Relaxed structures from a DFT study of the reaction CH3* + H* → CH4(g) (recombinative desorption) at two neighbouring top atoms (Ga-CH3 and Ga-H) on otherwise H-covered Al0.5Ga0.5N(0001); H on three top atoms in four

They can include metastable forms, forms that only their symmetry keeps from distorting, and reference structures, such as a clean host or a free molecule. Many lattices were held, and may come from another functional. Learned potentials proposed many of the starting structures, and made any amorphous part.

A slab (23 Al, 3 B, 1 C, 9 F, 25 Ga, 20 H and 48 N atoms), relaxed in r2SCAN+rVV10 with the first 45 atoms held:
129
Lattice="10.8785 0 0 -5.4393 9.421 0 0 0 25" pbc="T T F"
F 3.048 1.156 6
F 8.353 2.062 6
F -0.523 3.063 6
F -2.391 4.296 6
F 2.914 5.202 6
F 4.916 6.203 6
F 3.048 7.436 6
F -2.525 8.343 6
F -0.523 9.344 6
B 3.626 0 6.457
B -1.813 3.14 6.457
B 3.626 6.281 6.457
H 9.065 0 6.987
H 0.906 1.57 6.987
H 6.346 1.57 6.987
H 3.626 3.14 6.987
H 0.906 4.71 6.987
H 6.346 4.71 6.987
H -1.813 6.281 6.987
H -4.533 7.851 6.987
H 0.906 7.851 6.987
N 3.626 0 7.997
N 9.065 0 7.997
N 0.906 1.57 7.997
N 6.346 1.57 7.997
N -1.813 3.14 7.997
N 3.626 3.14 7.997
N 0.906 4.71 7.997
N 6.346 4.71 7.997
N -1.813 6.281 7.997
N 3.626 6.281 7.997
N -4.533 7.851 7.997
N 0.906 7.851 7.997
Ga 1.813 0 8.61
Ga 7.252 0 8.61
Ga -0.906 1.57 8.61
Al 4.533 1.57 8.61
Ga 1.813 3.14 8.61
Ga 7.252 3.14 8.61
Al -0.907 4.71 8.61
Al 4.533 4.71 8.61
Al -3.626 6.281 8.61
Al 1.813 6.281 8.61
Al -0.907 7.851 8.61
Ga 4.533 7.851 8.61
N 4.589 1.581 10.496
N 1.789 3.177 10.538
N -0.889 4.667 10.5
N 4.531 4.717 10.478
N -3.648 6.322 10.482
N 1.757 6.28 10.503
N -0.85 7.846 10.49
N 9.921 1.566 10.566
N 7.272 3.104 10.563
N 4.546 7.901 10.567
N -3.648 9.394 10.553
N 1.816 9.415 10.557
Ga -1.804 6.277 11.145
Al 0.92 7.853 11.147
Ga 3.641 -0.001 11.157
Al 9.052 0.006 11.164
Ga 0.889 1.575 11.181
Al 6.363 1.559 11.161
Al -1.814 3.141 11.157
Ga 3.628 3.141 11.172
Al 0.892 4.718 11.155
Ga 6.347 4.711 11.166
Ga 3.611 6.291 11.162
Al 6.338 7.853 11.16
N 9.018 0.004 13.037
N 6.389 1.564 13.043
N 0.896 4.713 13.045
N 0.958 7.849 13.031
N 6.343 7.844 13.032
N 3.639 0.003 13.111
N 0.923 1.623 13.109
N -1.842 3.193 13.068
N 3.597 3.178 13.106
N 6.305 4.677 13.098
N -1.8 6.245 13.074
N 3.596 6.232 13.132
Ga 1.779 0.004 13.732
Ga 4.562 1.615 13.723
Ga 9.962 1.562 13.7
Al 7.226 3.139 13.664
Al 1.807 3.169 13.739
Al -0.891 4.721 13.671
Al 4.533 4.686 13.718
Al 1.773 6.271 13.664
Ga -0.869 7.814 13.71
Ga 4.529 7.874 13.705
Al 1.809 9.418 13.706
Ga 7.243 6.271 13.762
N 7.202 3.106 15.558
N 1.786 3.18 15.596
N -0.875 4.728 15.566
N 4.533 4.696 15.606
N 1.734 6.288 15.563
N 1.811 9.413 15.573
N 1.84 0.006 15.685
N 9.951 1.516 15.654
N 4.565 1.557 15.678
N -3.625 6.286 15.664
N -0.873 7.869 15.665
N 4.52 7.908 15.663
Al 3.647 0.003 15.898
Ga 9.049 3.144 15.907
Ga 3.592 6.289 15.907
Al 9.006 0.002 16.332
Al 6.376 1.535 16.288
Al 0.901 4.707 16.277
Al 0.931 7.879 16.293
Ga 0.909 1.61 16.407
Ga 3.584 3.142 16.433
Ga 6.348 4.709 16.391
Ga -1.813 6.28 16.408
Ga -4.526 7.842 16.443
H 6.457 1.571 17.871
H 0.869 4.731 17.862
H 6.381 4.659 17.935
H 0.982 7.852 17.876
H 3.582 9.419 17.915
H 0.869 1.588 17.951
H -1.775 6.237 17.952
H 6.335 7.851 17.989
C 3.633 3.164 18.388
H 4.659 3.069 18.745
H 3.042 2.344 18.804
H 3.205 4.094 18.771

A slab (23 Al, 3 B, 1 C, 9 F, 25 Ga, 20 H and 48 N atoms), relaxed in r2SCAN+rVV10 with the first 45 atoms held:
129
Lattice="10.8785 0 0 -5.4393 9.421 0 0 0 25" pbc="T T F"
F 3.048 1.156 6
F 8.353 2.062 6
F -0.523 3.063 6
F -2.391 4.296 6
F 2.914 5.202 6
F 4.916 6.203 6
F 3.048 7.436 6
F -2.525 8.343 6
F -0.523 9.344 6
B 3.626 0 6.457
B -1.813 3.14 6.457
B 3.626 6.281 6.457
H 9.065 0 6.987
H 0.906 1.57 6.987
H 6.346 1.57 6.987
H 3.626 3.14 6.987
H 0.906 4.71 6.987
H 6.346 4.71 6.987
H -1.813 6.281 6.987
H -4.533 7.851 6.987
H 0.906 7.851 6.987
N 3.626 0 7.997
N 9.065 0 7.997
N 0.906 1.57 7.997
N 6.346 1.57 7.997
N -1.813 3.14 7.997
N 3.626 3.14 7.997
N 0.906 4.71 7.997
N 6.346 4.71 7.997
N -1.813 6.281 7.997
N 3.626 6.281 7.997
N -4.533 7.851 7.997
N 0.906 7.851 7.997
Ga 1.813 0 8.61
Ga 7.252 0 8.61
Ga -0.906 1.57 8.61
Al 4.533 1.57 8.61
Ga 1.813 3.14 8.61
Ga 7.252 3.14 8.61
Al -0.907 4.71 8.61
Al 4.533 4.71 8.61
Al -3.626 6.281 8.61
Al 1.813 6.281 8.61
Al -0.907 7.851 8.61
Ga 4.533 7.851 8.61
N 4.589 1.58 10.496
N 1.79 3.176 10.539
N -0.888 4.667 10.499
N 4.532 4.716 10.478
N -3.648 6.321 10.482
N 1.758 6.279 10.504
N -0.85 7.844 10.489
N 9.922 1.565 10.566
N 7.272 3.105 10.563
N 4.546 7.899 10.568
N -3.649 9.393 10.552
N 1.816 9.414 10.556
Ga -1.805 6.277 11.146
Al 0.92 7.853 11.148
Al 9.052 0.005 11.165
Ga 0.89 1.574 11.183
Al 6.364 1.559 11.161
Al -1.814 3.141 11.158
Ga 3.629 3.141 11.174
Al 0.892 4.718 11.156
Ga 6.346 4.71 11.17
Ga 3.611 6.289 11.165
Al 6.338 7.852 11.161
Ga -1.798 9.419 11.157
N 9.019 0.002 13.038
N 6.392 1.563 13.042
N 0.897 4.712 13.046
N 0.959 7.849 13.031
N 6.344 7.843 13.034
N 3.639 0.001 13.108
N 0.925 1.622 13.111
N -1.84 3.192 13.069
N 3.598 3.176 13.108
N 6.304 4.675 13.103
N -1.8 6.244 13.075
N 3.597 6.229 13.137
Ga 1.781 0.003 13.735
Ga 4.565 1.612 13.721
Ga 9.964 1.561 13.702
Al 7.228 3.137 13.667
Al 1.808 3.168 13.742
Al -0.89 4.721 13.673
Al 4.532 4.682 13.726
Al 1.773 6.271 13.666
Ga -0.869 7.814 13.712
Ga 4.531 7.872 13.708
Al 1.811 9.417 13.708
Ga 7.243 6.27 13.767
N 7.207 3.106 15.561
N 1.789 3.182 15.599
N -0.873 4.729 15.57
N 4.531 4.691 15.625
N 1.735 6.291 15.565
N 1.814 9.414 15.576
N 1.841 0.005 15.688
N 9.955 1.516 15.656
N 4.57 1.555 15.669
N -3.625 6.286 15.668
N -0.872 7.871 15.666
N 4.522 7.907 15.666
Al 3.649 0.005 15.902
Ga 9.053 3.144 15.91
Ga 3.592 6.289 15.912
Al 9.009 0.003 16.334
Al 6.376 1.536 16.289
Al 0.904 4.709 16.278
Al 0.932 7.881 16.296
Ga 0.913 1.612 16.412
Ga 3.586 3.13 16.443
Ga 6.354 4.706 16.399
Ga -1.812 6.282 16.412
Ga -4.525 7.842 16.447
H 9.025 0.001 17.918
H 6.436 1.587 17.873
H 6.398 4.657 17.942
H 0.877 4.751 17.863
H 0.978 7.857 17.881
H 0.882 1.597 17.956
H -1.773 6.243 17.955
H 6.328 7.847 17.993
C 3.586 2.993 18.397
H 3.558 1.938 18.69
H 4.492 3.423 18.828
H 2.708 3.483 18.821

A slab (23 Al, 3 B, 1 C, 9 F, 25 Ga, 20 H and 48 N atoms), relaxed in r2SCAN+rVV10 with the first 45 atoms held:
129
Lattice="10.8785 0 0 -5.4393 9.421 0 0 0 25" pbc="T T F"
F 3.048 1.156 6
F 8.353 2.062 6
F -0.523 3.063 6
F -2.391 4.296 6
F 2.914 5.202 6
F 4.916 6.203 6
F 3.048 7.436 6
F -2.525 8.343 6
F -0.523 9.344 6
B 3.626 0 6.457
B -1.813 3.14 6.457
B 3.626 6.281 6.457
H 9.065 0 6.987
H 0.906 1.57 6.987
H 6.346 1.57 6.987
H 3.626 3.14 6.987
H 0.906 4.71 6.987
H 6.346 4.71 6.987
H -1.813 6.281 6.987
H -4.533 7.851 6.987
H 0.906 7.851 6.987
N 3.626 0 7.997
N 9.065 0 7.997
N 0.906 1.57 7.997
N 6.346 1.57 7.997
N -1.813 3.14 7.997
N 3.626 3.14 7.997
N 0.906 4.71 7.997
N 6.346 4.71 7.997
N -1.813 6.281 7.997
N 3.626 6.281 7.997
N -4.533 7.851 7.997
N 0.906 7.851 7.997
Ga 1.813 0 8.61
Ga 7.252 0 8.61
Ga -0.906 1.57 8.61
Al 4.533 1.57 8.61
Ga 1.813 3.14 8.61
Ga 7.252 3.14 8.61
Al -0.907 4.71 8.61
Al 4.533 4.71 8.61
Al -3.626 6.281 8.61
Al 1.813 6.281 8.61
Al -0.907 7.851 8.61
Ga 4.533 7.851 8.61
N 4.591 1.581 10.5
N 1.791 3.177 10.541
N -0.89 4.667 10.497
N 4.534 4.716 10.482
N -3.646 6.321 10.482
N 1.758 6.282 10.503
N -0.85 7.845 10.49
N -3.649 9.393 10.55
N 9.922 1.566 10.564
N 7.275 3.105 10.564
N 4.547 7.9 10.566
N 1.816 9.416 10.556
Ga -1.802 6.276 11.148
Al 0.919 7.856 11.147
Al 9.054 0.008 11.164
Ga 0.887 1.571 11.185
Al 6.369 1.56 11.16
Al -1.81 3.14 11.163
Ga 3.629 3.141 11.173
Al 0.889 4.721 11.151
Ga 6.354 4.711 11.168
Ga 3.61 6.293 11.159
Al 6.339 7.853 11.16
Ga -1.803 9.417 11.155
N 9.019 0.002 13.033
N 6.399 1.566 13.048
N 0.888 4.72 13.037
N 6.345 7.843 13.029
N 0.959 7.853 13.03
N 3.635 0 13.108
N 0.922 1.62 13.106
N -1.835 3.194 13.07
N 3.604 3.176 13.125
N 6.316 4.678 13.103
N -1.795 6.247 13.079
N 3.595 6.232 13.134
Ga 4.574 1.587 13.686
Ga 9.968 1.557 13.732
Al 7.243 3.141 13.676
Al 1.781 3.172 13.723
Al -0.892 4.72 13.683
Al 4.547 4.703 13.695
Al 1.768 6.272 13.662
Ga -0.868 7.818 13.715
Ga 4.536 7.881 13.7
Al 1.818 9.415 13.711
Ga 1.766 0.008 13.769
Ga -3.627 6.281 13.766
N 7.216 3.11 15.572
N 1.793 3.239 15.571
N -0.863 4.727 15.586
N 4.56 4.713 15.622
N 1.732 6.31 15.56
N 1.799 9.417 15.578
N 4.566 1.545 15.697
N 9.934 1.498 15.663
N -3.613 6.277 15.667
N -0.862 7.874 15.67
N 4.523 7.902 15.654
N -3.6 9.389 15.689
Ga -1.796 3.125 15.941
Ga 3.58 6.309 15.9
Al -1.82 9.401 15.922
Ga 3.572 3.134 16.061
Al 9.011 0.001 16.328
Al 6.4 1.539 16.296
Al 0.914 4.722 16.287
Al 0.931 7.888 16.301
Ga 6.399 4.711 16.397
Ga -1.802 6.285 16.411
Ga -4.521 7.845 16.446
Ga 0.878 1.577 16.824
H 6.41 1.604 17.883
H 6.369 4.647 17.944
H 0.999 4.788 17.873
H 0.962 7.861 17.887
H 3.532 9.358 17.913
H -1.771 6.245 17.957
H 6.292 7.762 17.989
H 2.853 2.649 18.186
H 4.345 3.791 18.175
C 3.67 3.139 18.745
H 4.285 2.368 19.207
H 3.169 3.766 19.483

A slab (23 Al, 3 B, 9 F, 25 Ga, 16 H and 48 N atoms), relaxed in r2SCAN+rVV10 with the first 45 atoms held:
124
Lattice="10.8785 0 0 -5.4393 9.421 0 0 0 25" pbc="T T F"
F 3.048 1.156 6
F 8.353 2.062 6
F -0.523 3.063 6
F -2.391 4.296 6
F 2.914 5.202 6
F 4.916 6.203 6
F 3.048 7.436 6
F -2.525 8.343 6
F -0.523 9.344 6
B 3.626 0 6.457
B -1.813 3.14 6.457
B 3.626 6.281 6.457
H 9.065 0 6.987
H 0.906 1.57 6.987
H 6.346 1.57 6.987
H 3.626 3.14 6.987
H 0.906 4.71 6.987
H 6.346 4.71 6.987
H -1.813 6.281 6.987
H -4.533 7.851 6.987
H 0.906 7.851 6.987
N 3.626 0 7.997
N 9.065 0 7.997
N 0.906 1.57 7.997
N 6.346 1.57 7.997
N -1.813 3.14 7.997
N 3.626 3.14 7.997
N 0.906 4.71 7.997
N 6.346 4.71 7.997
N -1.813 6.281 7.997
N 3.626 6.281 7.997
N -4.533 7.851 7.997
N 0.906 7.851 7.997
Ga 1.813 0 8.61
Ga 7.252 0 8.61
Ga -0.906 1.57 8.61
Al 4.533 1.57 8.61
Ga 1.813 3.14 8.61
Ga 7.252 3.14 8.61
Al -0.907 4.71 8.61
Al 4.533 4.71 8.61
Al -3.626 6.281 8.61
Al 1.813 6.281 8.61
Al -0.907 7.851 8.61
Ga 4.533 7.851 8.61
N 4.591 1.58 10.499
N 1.789 3.177 10.542
N -0.894 4.667 10.496
N 4.534 4.716 10.482
N -3.647 6.32 10.482
N 1.758 6.284 10.501
N -0.849 7.841 10.488
N -3.651 9.391 10.548
N 9.92 1.565 10.563
N 7.275 3.104 10.565
N 4.545 7.901 10.567
N 1.818 9.416 10.557
Al 0.885 4.725 11.143
Al 0.919 7.857 11.15
Ga -1.804 9.412 11.148
Al 9.055 0.009 11.172
Ga 0.883 1.567 11.182
Al 6.371 1.56 11.161
Al -1.81 3.138 11.168
Ga 3.629 3.14 11.169
Ga 6.355 4.71 11.171
Ga -1.804 6.276 11.153
Ga 3.61 6.294 11.159
Al 6.337 7.85 11.162
N 9.025 0.007 13.045
N 6.403 1.566 13.048
N 0.881 4.728 13.024
N 6.343 7.837 13.029
N 0.958 7.858 13.033
N 0.92 1.615 13.102
N -1.833 3.19 13.078
N 3.603 3.174 13.123
N 6.316 4.674 13.107
N -1.8 6.249 13.084
N 3.594 6.233 13.132
N -1.804 9.416 13.094
Ga 4.576 1.576 13.672
Al 7.244 3.139 13.686
Al 1.769 3.178 13.689
Al -0.895 4.723 13.685
Al 4.546 4.705 13.691
Al 1.767 6.275 13.661
Ga -0.871 7.821 13.723
Ga 4.536 7.879 13.708
Al 1.822 9.417 13.719
Ga 1.772 0.002 13.76
Ga 9.977 1.558 13.76
Ga 7.248 6.278 13.779
N 1.765 3.248 15.537
N 7.247 0.001 15.587
N 7.219 3.107 15.583
N -0.87 4.732 15.586
N 4.544 4.701 15.623
N 1.73 6.315 15.555
N 4.567 1.536 15.679
N 9.968 1.505 15.705
N 7.252 6.265 15.68
N -0.864 7.876 15.679
N 4.52 7.898 15.662
N -3.597 9.382 15.676
Ga 3.575 6.305 15.91
Ga -1.792 3.125 15.953
Ga 3.55 3.11 15.982
Al -1.822 9.401 15.957
Al 9.021 0.004 16.346
Al 6.397 1.54 16.308
Al 0.908 4.734 16.282
Al 0.933 7.891 16.307
Ga 6.379 4.697 16.421
Ga -1.81 6.282 16.419
Ga -4.524 7.843 16.45
Ga 0.992 1.593 16.807
H 6.362 1.6 17.893
H 0.993 4.794 17.865
H 0.971 7.856 17.89
H 3.532 9.35 17.928
H 6.304 4.62 17.962
H -1.777 6.24 17.963
H 6.299 7.787 17.994

A slab (23 Al, 3 B, 9 F, 25 Ga, 16 H and 48 N atoms), relaxed in r2SCAN+rVV10 with the first 45 atoms held:
124
Lattice="10.8785 0 0 -5.4393 9.421 0 0 0 25" pbc="T T F"
F 3.048 1.156 6
F 8.353 2.062 6
F -0.523 3.063 6
F -2.391 4.296 6
F 2.914 5.202 6
F 4.916 6.203 6
F 3.048 7.436 6
F -2.525 8.343 6
F -0.523 9.344 6
B 3.626 0 6.457
B -1.813 3.14 6.457
B 3.626 6.281 6.457
H 9.065 0 6.987
H 0.906 1.57 6.987
H 6.346 1.57 6.987
H 3.626 3.14 6.987
H 0.906 4.71 6.987
H 6.346 4.71 6.987
H -1.813 6.281 6.987
H -4.533 7.851 6.987
H 0.906 7.851 6.987
N 3.626 0 7.997
N 9.065 0 7.997
N 0.906 1.57 7.997
N 6.346 1.57 7.997
N -1.813 3.14 7.997
N 3.626 3.14 7.997
N 0.906 4.71 7.997
N 6.346 4.71 7.997
N -1.813 6.281 7.997
N 3.626 6.281 7.997
N -4.533 7.851 7.997
N 0.906 7.851 7.997
Ga 1.813 0 8.61
Ga 7.252 0 8.61
Ga -0.906 1.57 8.61
Al 4.533 1.57 8.61
Ga 1.813 3.14 8.61
Ga 7.252 3.14 8.61
Al -0.907 4.71 8.61
Al 4.533 4.71 8.61
Al -3.626 6.281 8.61
Al 1.813 6.281 8.61
Al -0.907 7.851 8.61
Ga 4.533 7.851 8.61
N 4.591 1.579 10.495
N 1.789 3.177 10.538
N -0.892 4.667 10.499
N 4.534 4.717 10.478
N -3.649 6.32 10.484
N 1.759 6.283 10.502
N -0.849 7.842 10.489
N 9.92 1.565 10.567
N 7.273 3.105 10.565
N 4.545 7.9 10.569
N -3.65 9.39 10.552
N 1.817 9.415 10.558
Al 0.889 4.723 11.146
Ga -1.807 6.277 11.15
Al 9.053 0.006 11.17
Ga 0.887 1.571 11.178
Al 6.367 1.559 11.164
Al -1.813 3.14 11.162
Ga 3.632 3.141 11.166
Ga 6.348 4.71 11.174
Ga 3.611 6.289 11.166
Al 6.336 7.85 11.163
Al 0.92 7.855 11.15
Ga -1.798 9.417 11.152
N 9.023 0.005 13.047
N 6.395 1.565 13.046
N 0.89 4.724 13.03
N 6.342 7.837 13.036
N 0.959 7.854 13.035
N 3.64 -0.001 13.101
N 0.925 1.617 13.105
N -1.837 3.19 13.076
N 3.601 3.176 13.1
N 6.305 4.673 13.109
N -1.804 6.247 13.081
N 3.597 6.228 13.137
Al 7.252 -0.001 13.717
Ga 4.564 1.607 13.713
Ga 9.972 1.561 13.717
Al 7.231 3.137 13.677
Al 1.802 3.179 13.698
Al -0.891 4.724 13.675
Al 4.531 4.68 13.727
Al 1.772 6.274 13.665
Ga -0.87 7.818 13.718
Ga 4.53 7.869 13.715
Ga -3.654 9.419 13.727
Ga 7.241 6.267 13.778
N 1.769 3.218 15.544
N 7.214 3.105 15.573
N -0.878 4.736 15.573
N 4.526 4.684 15.628
N 1.733 6.299 15.563
N 1.818 9.42 15.585
N 4.572 1.547 15.665
N 9.973 1.517 15.688
N 7.246 6.277 15.681
N -0.872 7.87 15.676
N 4.517 7.901 15.674
N -3.593 9.409 15.679
Al 3.649 0.001 15.929
Ga -1.817 3.146 15.927
Ga 3.586 6.282 15.925
Al 9.015 0.002 16.347
Al 6.377 1.539 16.298
Al 0.901 4.721 16.273
Al 0.934 7.884 16.299
Ga 0.973 1.629 16.421
Ga 3.546 3.107 16.418
Ga 6.344 4.696 16.414
Ga -1.817 6.283 16.419
Ga 6.347 7.838 16.453
H 9.029 0.002 17.931
H 6.407 1.585 17.884
H 0.91 4.72 17.861
H 0.988 7.851 17.882
H 6.344 4.632 17.958
H -1.775 6.235 17.962
H 6.332 7.862 17.999
